LDA predicts that ZrAuIn (space group F-43m) has a magnetic moment per atom of 0.0 Bohr magnetons per atom.

r²SCAN predicts that In25 Na1 Ni12 Zn2 (space group P2, #3) has a magnetic moment per atom of 0.0 Bohr magnetons per atom.

r²SCAN predicts that Cd1 S1 Se1 Zn1 (space group P222₁, #17) has a magnetic moment per atom of 0.0 Bohr magnetons per atom.

r²SCAN predicts that Cu2CdSiTe4 (space group Pc) has a magnetic moment per atom of 0.0 Bohr magnetons per atom.

r²SCAN gives Ni3 Th7 (space group P6₃mc, #186) a magnetic moment per atom of 0.0 Bohr magnetons per atom.

r²SCAN+rVV10 predicts that Pt1 Rh1 Sb1 Te3 (space group P2₁, #4) has a magnetic moment per atom of 0.0 Bohr magnetons per atom.

r²SCAN predicts that B2 Ca1 O4 (space group P6₃, #173) has a magnetic moment per atom of 0.0 Bohr magnetons per atom.

r²SCANh predicts that Ba23 F24 Hf1 N8 (space group Cm, #8) has a magnetic moment per atom of 0.0 Bohr magnetons per atom.

r²SCAN+rVV10 gives Al2 Cd1 Cs1 Ga3 Se9 Te3 Zn3 (space group P1, #1) a magnetic moment per atom of 0.0 Bohr magnetons per atom.

r²SCAN+rVV10 predicts that Co5 Nb4 Sb5 (space group I4̄, #82) has a magnetic moment per atom of 0.0 Bohr magnetons per atom.

r²SCAN+rVV10 gives K3 O4 Ta1 (space group Pnma, #62) a magnetic moment per atom of 0.0 Bohr magnetons per atom.

r²SCAN+rVV10 gives Bi3 Cs1 Hf12 In3 (space group P3̄m1, #164) a magnetic moment per atom of 0.0 Bohr magnetons per atom.